DFT results

* the gas-phase dissociation IrCp(thf) → IrCp + THF, thf: tetrahydrofuran: B2GP-PLYP-D3(BJ)//ωB97X-D3(BJ) (remark: not checked against measurements; a ground state's spin is unsure) bond strength (BDE, 0 K) 1.31 eV
* gas-phase dissociation Me2S → SMe + CH3, parent molecule: dimethyl sulfide: r2SCAN-D4//ωB97X-D3(BJ) (remark: not checked against measurements) bond strength (BDE, 0 K) 2.85 eV
* removal of OH from gaseous BH(OH)₂ to leave BH(OH): ωB97M-V//ωB97X-D3(BJ) (remark: not checked against measurements) bond strength (BDE, 0 K) 6.40 eV
* gas-phase dissociation HfCp(NMe2) → HfCp + NMe2: PBE0-D3(BJ)//ωB97X-D3(BJ) (remark: not checked against measurements) bond strength (BDE, 0 K) 3.77 eV
* vapor-phase elimination of atomic Br from PHBr to give PH: PBE0-D3(BJ)//ωB97X-D3(BJ) (remark: not checked against measurements) bond strength (BDE, 0 K) 2.82 eV
* vapor-phase elimination of atomic H from GeH₃(NiPr₂) to give GeH₂(NiPr₂): B2GP-PLYP-D3(BJ)//ωB97X-D3(BJ) (remark: not checked against measurements) bond strength (BDE, 0 K) 3.25 eV
* the gas-phase dissociation SiFBrI → SiBrI + F: CCSD(T)//ωB97X-D3(BJ) (remark: not checked against measurements) bond strength (BDE, 0 K) 4.66 eV
* gas-phase dissociation Mo(EtCp)H2 → Mo(EtCp)H + H: B2GP-PLYP-D3(BJ)//ωB97X-D3(BJ) (remark: not checked against measurements; a ground state's spin is unsure) bond strength (BDE, 0 K) 2.67 eV
* the gas-phase dissociation CoF(OH) → Co(OH) + F: r2SCAN-D4//ωB97X-D3(BJ) (remark: not checked against measurements) bond strength (BDE, 0 K) 5.41 eV
* the gas-phase dissociation GeH3(NH2) → GeH3 + NH2: CCSD(T)//ωB97X-D3(BJ) (remark: not checked against measurements) bond strength (BDE, 0 K) 3.56 eV
* removal of OH from gaseous TeO₂(OH)₂ to leave TeO₂(OH): PBE0-D3(BJ)//ωB97X-D3(BJ) (remark: not checked against measurements) bond strength (BDE, 0 K) 2.59 eV
* the gas-phase dissociation Si(O)MeF → SiOF + CH3: B2GP-PLYP-D3(BJ)//ωB97X-D3(BJ) (remark: not checked against measurements) bond strength (BDE, 0 K) 3.70 eV
* vapor-phase elimination of atomic Cl from LaFCl₂ to give LaFCl: r2SCAN-D4//ωB97X-D3(BJ) (remark: not checked against measurements) bond strength (BDE, 0 K) 5.28 eV
* gas-phase dissociation AlMe(NHtBu) → AlMe + NHtBu: PBE0-D3(BJ)//ωB97X-D3(BJ) (remark: not checked against measurements) bond strength (BDE, 0 K) 2.75 eV
* vapor-phase elimination of atomic Cl from HfCl₃(NH₂) to give HfCl₂(NH₂): ωB97M-V//ωB97X-D3(BJ) (remark: not checked against measurements) bond strength (BDE, 0 K) 5.29 eV
* vapor-phase elimination of atomic Cl from LaHCl₂ to give LaHCl: ωB97M-V//ωB97X-D3(BJ) (remark: not checked against measurements) bond strength (BDE, 0 K) 5.41 eV